First-principles data

crystal  case  theory  remark  binding energy (positive if bound) relative to 2 separate atoms of interstitial H 4.9 Å into the GaN (Fermi level at the CBM of GaN) [eV]
an N vacancy with added 2 H near the interface of Si3N4 on the polar faces of GaN  1.4 Å into the GaN from interface 1, the Ga face, (0001), of GaN against Si3N4  HSE  one site in one model; a lower state of another sort isn't counted; its depth differs with its charge; not checked against measurements  3.04